Calculated properties

formula & space group & case & method & remark & result \\
\hline
complexation equilibrium [Ru(C$_2$O$_4$)(H$_2$O)$_4$](aq) + C$_2$O$_4$²⁻(aq) ⇌ [Ru(C$_2$O$_4$)$_2$(H$_2$O)$_2$]²⁻(aq) + 2 H$_2$O & - & ligand, in any protonation state: oxalate & ωB97M-V/SMD//B3LYP-D4 with 12 explicit outer waters & this method missed its lab check; the method's mean absolute error on like measurements is 2.5 log units & log10 of the binding constant at 25 °C 4.5; standard Gibbs energy of reaction at 25 °C -25.5 kJ/mol \\
lone Na ad-atom on Hf(0001) & - & - & RPBE & the same calculation in r2SCAN+rVV10 missed its lab check on metal adatoms; the slab's magnetism may be an artefact & adsorption energy from the free atom (negative if bound) -1.768 eV \\
hydroxylated monoclinic HfO$_2$(-111), with 2.3 terminal OH and 2.3 bridging OH per nm² & - & reaction O-InMe2* + H2O → O-InMe(OH)* + CH4 (co-reactant's ligand exchange; following O-H* + InMe3 → O-InMe2* + CH4; the grafted In is bonded to one O and one OH of the surface), 1.31 nm² cell & HSE06-D3(BJ)//r2SCAN+rVV10 & not checked against measurements & adsorption energy before reaction (negative if bound) -1.31 eV; reaction energy (from the separated reactants to the separated products) -1.48 eV; reaction energy (from the separated reactants to the adsorbed products, before desorption) -1.79 eV; desorption energy of the gaseous product 0.31 eV \\
the aqueous oxidation of the Si-C bond of Si(OSiH3)2(OH)-CH3 (a cluster model of a low-k organosilicate) by H2O2 & - & 3 further explicit waters, etchant at 1 mol/L, multistep oxidation & PBE0-D3(BJ)/SMD//B3LYP-D4 & this method missed its lab check; the change with temperature is unreliable & log10 of the Eyring rate per bond in s⁻¹ (80 °C, 1 mol/L of etchant) -12.9 \\
gas-phase reaction [Hf(SiH3)4]2 → 2 Hf(SiH3)4 & - & - & a collision-limit estimate on r2SCAN-D4//PBE0-D3(BJ) & not checked against measurements & log10 of an upper bound on the high-pressure rate constant in s⁻¹ (200 °C) -25.5; log10 of an upper bound on the high-pressure rate constant in s⁻¹ (300 °C) -16.7; log10 of an upper bound on the high-pressure rate constant in s⁻¹ (400 °C) -10.6 \\
(2×1) Ge(100) with Cl on every dimer atom, one each, after 4.7 nm⁻² of the Cl is displaced by F & - & 1.28 nm² cell & RPBE//r2SCAN+rVV10 & r2SCAN+rVV10 missed its lab check on level shifts & shift of the vacuum level from the unmodified surface (against the potential deep in the slab) 0.51 eV \\
Ti2N & P42/mnm & I trapped at a vacancy of Ti, I next to 8 Ti and 2 N, host N displaced off the lattice sites, including the vacancy's formation, I taken from HI with release of H2, removed Ti referred to the pure element & r2SCAN & not checked against measurements & solution energy (without zero-point energy) 5.31 eV; solution energy (with zero-point energy) 5.33 eV \\
amorphous In-Ga-Zn oxide (In:Ga:Zn = 1:4:1) & - & Ga atom (bonded to 4 O; 3.86 Å from the defect) at an O vacancy holding one H (charge -1; as H on metal; the missing O was bonded to 2 Ga and 1 Zn; nearest metals Zn at 1.6 Å, Ga at 1.7 Å, Ga at 1.9 Å, Ga at 3.2 Å and Ga at 3.2 Å) & LAK on r2SCAN geometries & such values missed their lab check; a learned potential made the glass; metals trap two of the electrons, and in HSE06 such forms are almost never as stable as charge +1; the sign means little, as η is near 1 & quadrupole coupling C_Q of ⁷¹Ga -9.6 MHz \\
amorphous SiOₓ with x = 1.75 (modelled as Si40O70) & - & reaction Si-Si + H2 → Si-H + H-Si of one molecule with one Si-Si bond, lowest found in a search over such bonds & r2SCAN on r2SCAN+rVV10 geometries & the same calculation in r2SCAN+rVV10 missed its lab check on reaction energies; the glass is a bond-switching model & reaction energy (from the free gas and the empty glass, negative if favourable) -0.08 eV \\
interstitial H in the SiO$_2$/Si(110) interface region & - & 3.0 Å into the amorphous SiO2 from interface 2, bonded to 1 O at charge +1, bonded to 1 Si at charge -1, Fermi level at the VBM of Si, against H2 molecules & HISS & one site in one model; its depth differs with its charge; not checked against measurements & formation energy (charge -1) 3.33 eV \\
the gas-phase dissociative electron attachment e⁻ + SbMe2(NHtBu) → SbMe2 + NHtBu⁻ & - & - & CCSD(T)//ωB97X-D3(BJ) & not checked against measurements & thermochemical threshold energy at 0 K 1.78 eV \\
pristine Pd(111) & - & O atom (bonded to C; O-C 1.17 Å; one of 2 alike) of intact adsorbed Mo(CO)6, coverage 0.95 per nm² & RPBE ΔSCF on r2SCAN+rVV10 geometries & its lab check passed, but had no case like this; at best metastable, as a reacted form is lower & core-level O 1s binding energy (from the Fermi level, calibrated to one measured line) 531.28 eV \\
reaction Ru(cyclo[C(CH(CH3)2)CHCHC(CH2)CHCH])(tmm)* → Ru(tmm)* + cyclo[C(CH(CH3)2)CHCHC(CH2)CHCH]* on Ru(0001) & - & tmm: trimethylenemethane & harmonic transition-state theory on optB88-vdW//rev-vdW-DF2 & the same calculation in rev-vdW-DF2 missed its lab check on barriers; an adsorbate's ring lies on the surface, and has nearly left its metal; close to its periodic image, so may depend on the cell's size; the barrier may be too low, as DFT didn't follow the whole path & log10 of the forward rate constant in s⁻¹ (200 °C) 6.6; log10 of the forward rate constant in s⁻¹ (300 °C) 7.5; log10 of the forward rate constant in s⁻¹ (400 °C) 8.2 \\
wurtzite GaN & P63mc & B on Ga's site next to Li on Ga's site, charge -2 & r2SCAN & - & Bader charge of N (one atom 1.0 Å from the defect's centre) -1.83 e; Bader charge of N (mean over 2 atoms 2.3 Å from the defect's centre) -1.71 e; Bader charge of N (mean over 2 atoms 2.6 Å from the defect's centre) -1.65 e; Bader charge of Ga (mean over 4 atoms 2.6 Å from the defect's centre) 1.60 e; Bader charge of N (one atom 3.1 Å from the defect's centre) -1.71 e; Bader charge of N (one atom 3.4 Å from the defect's centre) -1.65 e \\
the gas-phase protolysis AlH(CH3)2 + CH3CH2OH → Al(CH3CH2O)(CH3)2 + H2 & - & - & PW6B95-D3(BJ)//ωB97X-D3(BJ) & - & reaction enthalpy at 298 K -133.0 kJ/mol \\
H_O in a-InNbO (In:Nb = 5:1) & - & mean over sites & DD-PBE0 + transition-state theory with r2SCAN prefactors & a learned potential made the glass; not checked against measurements & log10 of the lowest-barrier hop's rate per second (charge +1, H moves among the metals, at 100 °C) -6.9; log10 of the lowest-barrier hop's rate per second (charge +1, H moves among the metals, at 250 °C) -1.3; log10 of the lowest-barrier hop's rate per second (charge +1, H moves among the metals, at 400 °C) 1.9 \\